Computed values

AlY (Cmcm)
functional: r2SCAN meta-GGA
ΔEf: -0.47 eV/atom

AsSn (Pnnm)
functional: r²SCAN+rVV10
bulk modulus K: 35 GPa